Simulation summary

InAlP2 (P-4m2) with Mg on 6.25% of the Al sites (6.8×10²⁰ cm⁻³) (ordered alloy, periodic array of neutral dopants, at the undoped r2SCAN lattice, no spin-orbit coupling) was studied in r²SCAN (remark: the same calculation in HSE06 missed its lab check), where its calculated Eg(charged) − Eg(neutral) for the undoped host with as many holes in jellium equals 0.028 eV, its m*_opt (undoped host + jellium, same hole concentration) equals 0.666 m0 and its unscreened plasma energy of the undoped host at the same hole concentration with a jellium background equals 1.19 eV. Within r²SCAN, an O atom (bonded to 2 In and 1 Zn; 3.10 Å from the defect) at an O vacancy holding two H (charge 0; as two H on metals; the missing O was bonded to 3 In and 1 Ga; nearest metals Ga at 1.9 Å, In at 2.3 Å, In at 2.4 Å, In at 2.8 Å and Zn at 3.3 Å) in InGaZnO4 in a low-density amorphous state at 5.53 g/cm³ (remark: such values missed their lab check; a learned potential made the glass; includes a lasting rearrangement of the glass) is found to have an electric quadrupole coupling constant C_Q of the O-17 nucleus of 4.11 MHz and a quadrupolar asymmetry parameter ηQ of 0.25. The band of the symmetric C-H stretch of CH3 bonded to Mo (one mode per cell) at the reacting site after the step O-MoCl4* + AlMe3 → O-MoMeCl3* + AlMe2Cl (earlier: MoCl5 binds at O-H and loses Cl as HCl) on α-cristobalite SiO2(101) with 4.9 single silanols per nm² (1.6 nm² cell) was studied in GGA-PBEsol (remark: not checked against measurements; the product may have lower forms), where its infrared intensity per cell for polarization perpendicular to the surface equals 2.9 km/mol. Hf0.5Zr0.5O2 in the polar orthorhombic Pca2_1 structure with S substituted on 1.56% of the anion sites (fully relaxed (zero stress), one Hf16Zr16O63S SQS realization, single ferroelectric domain, Voigt axes 1 ∥ long lattice vector and 3 ∥ P counted from fluorite) was studied in GGA-PBEsol (remark: not checked against measurements), where its piezoelectric constant e33 equals -1.48 C/m2, its piezoelectric constant e31 equals -1.51 C/m2, its piezoelectric constant e32 equals -1.59 C/m2, its piezoelectric constant e15 equals -0.24 C/m2 and its piezoelectric constant e24 equals 0.76 C/m2. Within ωB97X-D3(BJ), the gas-phase protolysis Sc(acac)3 + HI → Sc(acac)2I + Hacac (Hacac: acetylacetone (enol), acac: acetylacetonate) is found to have a molar entropy of the transition structure for elementary step 2 of 2 on the singlet PES relative to the separated reactants (298 K, 1 bar) of -170.9 J/(mol K) and a ΔZPE‡ relative to separated reactants (singlet path, step 2 of 2) of 14.9 kJ/mol. wurtzite-structure Zn0.67Mg0.33O with 8.33% cation-site occupancy by scandium and 4.17% charge-compensating metal-site vacancies (cell and ions relaxed to zero stress, one Zn26Mg16Sc4O48 SQS cell, single ferroelectric domain) was studied in GGA-PBEsol (remark: not checked against measurements; functionals disagree widely), where its piezoelectric constant e33 equals 2.10 C/m2. H on RuAl(100), Al-terminated and precovered with 13.6 H adatoms/nm² (1.61 nm² surface supercell) was studied in optB88-vdW//rev-vdW-DF2 (remark: the same calculation in rev-vdW-DF2 missed its lab check on clean surfaces), where its reaction energy of formation from gaseous H2 equals -0.30 eV. An ordered monolayer of the thiol C6H5F9S (R-SH → RS* + ½ H2, R = 1H,1H,2H,2H-perfluorohexyl) on clean cobalt (0001) surface (areal density 2.72 nm⁻², 1-molecule supercell) was studied in rev-vdW-DF2, where its tail gauche bond count equals 0 per cell, its mean number of surface anchoring bonds equals 3 per molecule and its average length of the bonds between the molecule's sulfur and surface cobalt equals 2.21 angstrom. Within PBEsol on HSE06 geometries, Mg_Si-C_i in 4H-silicon carbide (4H polytype, charge +1, spin 1/2, on the quasi-cubic site of Si, about Cs symmetry, nucleus: Mg with 5 C at 1.89 to 2.11 Å and 3 Si at 2.32 to 2.55 Å, part of the defect, 1.91 Å from the atom with the most spin) is found to have a ²⁵Mg quadrupolar coupling constant CQ of -24.9 MHz and a site spin magnetisation (Voronoi-cell integration) of 0.020 electrons. A surface Ge atom (bonded to 3 Si, and to Ga of the adsorbate; 0.3 Å below the adsorbate-free surface's top heavy atom) beside reacted GaEt3 (split into C4H10Ga (on Ge) and C2H5 (on Si)) on clean Si0.5Ge0.5(100)-p(2×2) with buckled dimers (θ = 0.82 nm⁻²) was studied in r2SCAN ΔSCF on r2SCAN+rVV10 geometries (remark: its lab check passed, but had no case like this; one random arrangement of the alloy; a 3p hole stands in for the 3d one; other products may be lower), where its EB(Ge 3d5/2) (adsorbate-free surface E_vac = 0, calibrated to one experimental line) equals 33.79 eV, its binding energy offset of the germanium 3d5/2 photoemission peak from the substrate's own peak equals -0.12 eV, its Ge 3d5/2 CLS in the initial-state approximation, relative to the substrate peak equals -0.19 eV and its final-state term of ΔEB(Ge 3d5/2) relative to the substrate peak equals 0.07 eV. Within transition-state theory on RPBE//r2SCAN+rVV10, the etch step (*Ge)GeCl3 + HF(g) → *GeH + GeCl3F(g) (HF breaking the last Ge-Ge back bond) on Ge(111) surface with each topmost Ge atom bonded to one H atom (1.25 nm² supercell) (remark: r2SCAN+rVV10 missed its lab check on barriers) is found to have a common logarithm of the rate in s⁻¹ per empty site for crossing the barrier from the gas at 1 Torr and 25 °C of -32.8, a common logarithm of the rate in s⁻¹ per empty site for crossing the barrier from the gas at 1 Torr and 250 °C of -17.6 and a common logarithm of the rate in s⁻¹ per empty site for crossing the barrier from the gas at 1 Torr and 600 °C of -9.4. Within r2SCAN+rVV10//rev-vdW-DF2, the reaction CH3CH* → CH2CH* + H* on Si/Ti-terminated C54-TiSi2(131) (axes a < b < c) (remark: the same calculation in rev-vdW-DF2 missed its lab check) is found to have an activation energy (Ea) relative to the adsorbed reactant state of 0.73 eV.